Calculated properties

Formula, Space group, Case, Theory, Remark, Result
monoclinic gallium oxide, -, "K_{Ga} center, 6-coordinate Ga site, mean Ga–O bond length 2.00 Å, spin-only moments 1 μB (charge -1) and 0 μB (charge -2)", HSE06, "one charge is never the lowest (negative U); the carrier changes its orbital on the way; the host also self-traps holes; such barriers missed their lab check, and real ones can be far lower", Marcus activation energy for hole capture by the defect in charge state -2 0.04 eV
F-covered AlN(0001) (3 F per 4 topmost Al), -, "surface Al atom (bonded to 3 N, and to Cl of the adsorbate; 1.8 Å below the adsorbate-free surface's top heavy atom) beside intact adsorbed AlMe2Cl, surface coverage 1.00 nm⁻²", HSE06 ΔSCF on r2SCAN+rVV10 geometries, "its lab check passed, but had no case like this; the slab has an unscreened polarization field; the slab's own field lowers the top's lines by roughly 0.55 eV against the substrate's; at best metastable, as a reacted form is lower; a bond of the surface opens", aluminum 2p3/2 core-electron binding energy shift (ΔCEBE) from the same level in the substrate 0.34 eV
α-cristobalite SiO2(101) with 4.9 Q³ silanols/nm², -, "Ge atom (in C10H28GeO2SbSi2; bonded to 2 O and Sb, and to O of the surface) of the adsorbed product of the step O-Ge(OEt)3* + Sb(SiMe3)3 → O-Ge(OEt)2(Sb(SiMe3)2)* + SiMe3(OEt) (earlier: Ge(OEt)4 binds at O-H and loses OEt as EtOH), surface coverage 0.61 nm⁻²", PBEsol ΔSCF on r2SCAN+rVV10 geometries, "its lab check passed, but had no case like this; a 3p hole stands in for the 3d one; the product may have lower forms; less sure, as electrons probably drifted into a level that the hole pulls down", "EB(Ge 3d5/2) (adsorbate-free surface E_vac = 0, calibrated to one experimental line) 36.89 eV"
"zinc-blende-type AlN alloyed with Li and Hf at cation fractions of 12.5% and 25%, respectively", -, "relaxed lattice parameters and positions (zero stress), one Al30Hf12Li6N48 SQS, no configurational averaging", HSE06 on r2SCAN+rVV10 geometries, not checked against measurements, "E_VBM − E_VBM(wurtzite), aligned at the anions 0.43 eV; lowest unoccupied level relative to that of the wurtzite phase, aligned at the anions -0.65 eV"
pristine bixbyite-type In2O3(111), -, "N atom (bonded to 2 C and Hf, and to In of the surface; one of 2 alike) of intact adsorbed HfCp(NMe2)3, surface coverage 0.56 nm⁻²", HSE06 ΔSCF on r2SCAN+rVV10 geometries, "not checked against measurements; at best metastable, as a reacted form is lower", "N 1s core-level shift (CLS) vs. N bonded to 2 C and Hf in gas-phase CpHf(NMe2)3, averaged over 3 such atoms 0.90 eV"
V_O near the orthorhombic HfO2(100)/amorphous Al2O3 interface, -, "0.1 Å into the orthorhombic HfO2 from interface 2, at a site bonded to 1 Al + 2 Hf, Fermi level at the VBM of orthorhombic HfO2, against O2 molecules", HSE06, one site in one model; not checked against measurements, "ΔEf, charge state +2 -2.16 eV; ΔEf, charge state +1 2.47 eV; ΔEf, charge state 0 6.36 eV; ΔEf, charge state -1 11.90 eV"
fluorinated monoclinic HfO2(001) surface with 7.6 bridging F atoms per nm², -, "surface Hf atom (bonded to 4 O and 2 F, and to Cl of the adsorbate; 0.9 Å below the adsorbate-free surface's top heavy atom) beside reacted SiCl4 (split into Cl3Si (on Hf and O) and Cl (on Hf)), surface coverage 0.95 nm⁻²", PBEsol ΔSCF on r2SCAN+rVV10 geometries, "its lab check passed, but had no case like this; one of several forms of this termination; the surface is metastable, as it has a lower form; other products may be lower; less sure for a transition metal in a compound", hafnium 4f7/2 core-electron binding energy shift (ΔCEBE) from the same level in the substrate 0.57 eV
F/Si(100)-(2×1) with F-Si-Si-F dimers, -, "etch step F(g) → F (on the site's own Si), with the surface's Si-Si parted (the first reaction of F• near the Si-Si dimer bond of (*Si)2(*SiF)SiF; biaxially strained by -2%), cell area 1.14 nm²", rev-vdW-DF2//r2SCAN+rVV10, r2SCAN+rVV10 missed its lab check on barriers; a barrierless path may exist; another bond may react more easily; semilocal DFT tends to lower or remove radicals' barriers; the etchant has already bound at the start; the saddle may be that of another motion, reaction barrier relative to the initial structure of the pathway 0.35 eV; ETS (relative to separated reactants) -3.31 eV
a-GaZnO (Ga:Zn = 5:1), -, "O atom (bonded to 3 Ga; 2.95 Å from the defect) at an O vacancy (charge 0; the missing O was bonded to 2 Ga and 1 Zn; nearest metals Ga at 1.2 Å, Ga at 1.6 Å, Zn at 2.5 Å, Ga at 3.1 Å and Ga at 3.3 Å)", r2SCAN, such values missed their lab check; a learned potential made the glass, oxygen-17 quadrupolar coupling C_Q 5.38 MHz; quadrupolar asymmetry 0.33
"Si0.5Ge0.5(100) surface with OH bound to the Si atom and H to the Ge atom of each dimer, on alternating sides of the row", -, "C atom (in C4F6; bonded to 2 F and C) of reacted hexafluorobutadiene (inserted into a surface Ge-Si bond), surface coverage 0.82 nm⁻²", PBEsol ΔSCF on r2SCAN+rVV10 geometries, "its lab check passed, but had no case like this; one random arrangement of the alloy; other products may be lower; less sure, as electrons probably drifted into a level that the hole pulls down", "EB(C 1s) (adsorbate-free surface E_vac = 0, calibrated to one experimental line) 293.80 eV"
short-circuited W(110)/wurtzite Zn0.67Mg0.33O(0001)/W(110) capacitor, -, "thickness 8 cation planes, ordered alloy, minority cation in zigzag chains, electrode bcc W strained to match the film, single polar domain", PBEsol on r2SCAN+rVV10 geometries, "the same calculation in r2SCAN+rVV10 missed its lab check; the electrode is strained by up to 5.7%; an interface reacted; carriers spilled into the film in r2SCAN+rVV10, so barriers and fields reflect a pinned band edge, not the interface; includes any change in the interface's bonding", electron barrier with polarization pointing away from the electrode minus that with it pointing toward the electrode -0.60 eV
an extra Mo atom in amorphous ZrSiO4, -, "charge 0, mean over cells", HSE06 on r2SCAN geometries, not checked against measurements; a learned potential made the glass; charge or spin leaves the guest in some cells; an electronic state is unsure, "Em (10 Å, from lowest-energy site) 2.21 eV"
Sb in place of one Ni atom in the top plane of the ferromagnetic Ni(111) surface, -, -, rev-vdW-DF2, -, z(Sb) − z(top atoms of clean surface) 0.58 angstrom; Sb offset from the lattice site 0.58 angstrom; distance between Sb and the closest Ni atom 2.57 angstrom; Bader effective charge of Sb 0.25 e; change in slab magnetic moment -2.0 μB; largest atomic displacement in the host lattice 0.04 angstrom
a-InGaO (In:Ga = 1:5), -, "O atom (bonded to 1 In and 2 Ga; 3.73 Å from the defect) at an O vacancy holding two H (charge +2; as one H on metal and a hydroxyl; the missing O was bonded to 3 Ga; nearest metals Ga at 1.8 Å, Ga at 2.1 Å, Ga at 2.1 Å, Ga at 3.1 Å and Ga at 3.6 Å)", r2SCAN, such values missed their lab check; a learned potential made the glass, oxygen-17 quadrupolar coupling C_Q 5.98 MHz; quadrupolar asymmetry 0.33
a-InZnO (In:Zn = 1:3), -, "Zn atom (bonded to 4 O; 3.19 Å from the defect) at interstitial H (charge -1; as H on metal; nearest metals Zn at 1.6 Å, Zn at 1.7 Å, Zn at 2.7 Å, In at 2.9 Å and Zn at 3.2 Å)", HSE06 on r2SCAN geometries, such values missed their lab check; a learned potential made the glass; usually not the lowest form at this charge; includes a lasting rearrangement of the glass, C_Q(⁶⁷Zn) 17.3 MHz
the transition state of the gas-phase ligand exchange Al(CH3)2Cl + SiH2I2 → Al(CH3)2I + SiH2ClI, -, singlet path, ωB97X-D3(BJ), -, breaking Al–Cl bond length 2.32 angstrom; Mayer bond order of the breaking Al–Cl bond 0.59; breaking Si–I bond length 2.74 angstrom; Mayer bond order of the breaking Si–I bond 0.66; interatomic distance R(Al-I) of the incipient bond 2.61 angstrom; Mayer bond order of the forming Al-I bond 0.66
TiN(001)/m-HfO2(010)/TiN(001) stack, -, added Al atom (bonded to 1 O at 1.84 Å and 4 N at 2.03 to 2.12 Å; 0.4 Å outside the electrode's outer plane) at Al on Ti's site (0.4 Å outside the electrode's outer plane) in a stack, LAK ΔSCF on r2SCAN geometries, "atoms' shifts narrowly missed their lab check; one small model of the interface; the stack has a lower, rebuilt form; the oxide's binding energies are probably too high", "Al 2p BE (vs. EF, calibrated to one measured line) 74.80 eV"
bilayer of HfSSe (S-Hf-Se from the bottom) on HfSSe (Se-Hf-S from the bottom) sliding from AcB CaB to AcB AbC stacking, -, "stacking notation starts at the bottom, capitals mark anions", optB86b-vdW, not checked against measurements; sensitive to the choice of valence shells, binding energy per area between adjacent layers 20.49 meV/Å²; sliding barrier ΔE 11.98 meV per unit cell; interlayer sliding barrier per unit area 1.028 meV/Å²; maximum interfacial shear stress between the sliding layers 243 MPa
GeAsSe, Pnna, Cl_{i} center, DD-RSH-CAM, this charge state isn't settled, distance between Cl and its nearest neighbor Ge in the -3 charge state 2.77 angstrom
subsurface interstitial H under the Si-terminated C49-TiSi2(021) surface, -, "axes a < c < b, 1.2 H atoms/nm², most stable site 2.37 to 4.73 Å deep", RPBE on rescaled rev-vdW-DF2 geometries, the same calculation in rev-vdW-DF2 missed its lab check on pure metals; the real surface would probably be partly covered by its own adatoms, reaction energy ΔE for 1/2 H2(g) → absorbed H (ΔE < 0 exothermic) 1.02 eV; energy relative to the H adatom 1.25 eV
reaction Si2H6* → SiH3SiH2* + H* on Si-terminated IrSi(011) (axes b < a < c) precovered with 2.5 CH2CHCH2 per nm², -, supercell area of 1.57 nm², RPBE//rev-vdW-DF2, "it may split as it lands; the saddle has no imaginary mode on a rigid slab; the saddle is mainly another motion than the bond's breaking; the reactant is unbound in this method, so this means little", "forward barrier Ea,fwd, referenced to the adsorbed reactant 0.48 eV"
"amorphous Si46N32C26H28 (SiCN:H, [H] = 21 at.%)", -, "reaction Si-C + H2 → Si-H + H-C of one molecule with one Si-C bond, at one 1.9 Å Si–C bond selected for a low-energy product, attacked Si coordinated by 2 N and 2 C, leaving C by 3 Si at 110° and 117° to that bond", r2SCAN+rVV10, this method missed its lab check on reaction energies; the glass is a bond-switching model; other bonds change too; this glass's gap and easiest reactions may be those of defects, reaction Gibbs energy at 25 °C and 1 bar partial pressure of each gas -0.86 eV; reaction Gibbs energy at 400 °C and 1 bar partial pressure of each gas -0.33 eV; reaction Gibbs energy at 900 °C and 1 bar partial pressure of each gas 0.40 eV
gaseous MnCp(CO)(PF3), -, name: carbonyl(cyclopentadienyl)(trifluorophosphine)manganese, binary-encounter-Bethe (BEB) theory on Hartree-Fock orbitals with an ωB97M-V threshold, not checked against measurements; a ground state's spin is unsure, total EI cross section (50 eV) 17.8 Å²; total EI cross section (70 eV) 19.9 Å²; total EI cross section (100 eV) 20.4 Å²; total EI cross section (200 eV) 17.6 Å²; total EI cross section (500 eV) 11.1 Å²; total EI cross section (1000 eV) 6.93 Å²
monoclinic zirconia, P21/c, "Y_{Zr}-N_{O} complex, charge +1, spin 1/2, on the O site with 3 Zr at a mean 2.09 Å, about C1 symmetry, nucleus: N with 1 O at 1.38 Å, 2 Zr at 2.17 to 2.28 Å and 1 Y at 3.02 Å, part of the defect and with the most spin", DD-PBE0 on HSE06 geometries, -, isotropic hyperfine parameter A_iso of ¹⁴N 29.7 MHz; ¹⁴N dipolar HFCC A_dip (A∥ = A_iso + 2A_dip) 39.4 MHz; quadrupolar coupling constant CQ for nitrogen-14 -6.76 MHz; Voronoi spin population of the atom 0.766 electrons
magnesium oxide, -, "C_{O} center, total magnetic moment 1 μB for q = +3 and 2 μB for q = +2, metastable configuration at q = +2", HSE06, "it has rearranged away from the named sites; one charge is never the lowest (negative U); a lower electronic state was found; from an extrapolated curve; such barriers missed their lab check, and real ones can be far lower", "classical thermal barrier for electron capture from the 1D configuration-coordinate model, starting charge state +3 0.18 eV"
PtAl, P213, "free-standing (100) slab, 3.9 nm thick,, slab of 32 atomic layers ending in Al/Pt on each side, both truncated 0.92 Å above the next Al/Pt plane, 300 K, current flow along the in-plane <100> axis of lower conductance", RPBE on rescaled r2SCAN geometries, not checked against measurements, ballistic conductance per unit width 8.95 G₀/nm; ballistic conductance per unit area 0.175 ×10¹⁵ S/m²; ballistic G/A as a fraction of the bulk value 0.756; ratio of electrical conductivity to that of the bulk for a common constant relaxation time 0.739
β-ZrF4(-111) slab, -, "ligand transfer F* + AlH(CH3)2 → H* + AlF(CH3)2, which hands H to a top Zr atom (originally bonded to 6 F), 1.80 nm² supercell", ωB97M-V//r2SCAN+rVV10, not checked against measurements, "pre-reaction adsorption energy, negative for a bound state -1.52 eV; E_rxn, isolated reactants to isolated products 0.49 eV; ΔE_rxn (separated reactants → adsorbed products, before desorption) -1.22 eV; E_des(product) 1.72 eV; reaction energy with the surface in its lowest-energy configuration found, separated reactants to separated products 0.45 eV"
IGZO, P2/m, "Mg_{Zn}-Li_{Zn} complex, Ga and Zn ordered in rows, charge 0, spin 1/2, about C1 symmetry, nucleus: Zn with 4 O at 1.97 to 2.03 Å, 2.03 Å from the atom with the most spin", r2SCAN on HSE06 geometries, -, quadrupole coupling constant of ⁶⁷Zn 12.1 MHz; Voronoi spin population of the atom 0.004 electrons
perovskite (BaTiO3)_8 cell with N occupying 2 of the O positions and 1 more left vacant, -, "most stable configuration found, fully relaxed cell, P1 symmetry", r2SCAN+rVV10, not checked against measurements, average length of the bonds to barium 2.833 angstrom; smallest nearest-neighbor distance around Ba 2.688 angstrom; effective number of neighbours coordinating barium 11.3; maximum Ba displacement from the ideal position 0.12 angstrom; average length of the bonds to titanium 1.950 angstrom; smallest nearest-neighbor distance around Ti 1.791 angstrom
the reaction AlCl* → Al* + Cl* on Al/Rh-terminated RhAl(110) precovered with 7.9 P per nm², -, 1.01 nm² cell, harmonic transition-state theory on RPBE//rev-vdW-DF2, "the surface itself rearranges; the layer rearranges into a lower form than its reference; the layer has a lower arrangement that the search missed; the barrier may be too high, as the path starts above the reactants' lowest state; counts from the reactant's rearranged layer; the top may be too high, as its layer is in a higher form than the reactant's; the search may have missed a lower arrangement of the layer", base-10 logarithm of the forward reaction rate constant in s⁻¹ at 200 °C -10.2; base-10 logarithm of the forward reaction rate constant in s⁻¹ at 300 °C -6.2; base-10 logarithm of the forward reaction rate constant in s⁻¹ at 400 °C -3.4
(-111) facet of HfF4, -, "reaction Hf* + 4 F* + 4 CH3OH(g) → Hf vacancy + Hf(OCH3)4(g) + 4 HF(g) at a top Hf atom (originally bonded to 6 F), 1.78 nm² supercell", HSE06-D3(BJ)//r2SCAN+rVV10, r2SCAN+rVV10 missed its lab check on which materials etch, overall energy of reaction per atom etched 4.50 eV
ZrSe2-supported ZrSSe layer (S-Zr-Se bottom to top) under the AbC AbC → AbC BcA sliding transition, -, "site order bottom to top, uppercase = anion, coherently strained layers", LDA, "not checked against measurements; rough, as the gap is nearly or fully closed; the LDA lacks long-range dispersion", Eb (AbC AbC) 13.60 meV/Å²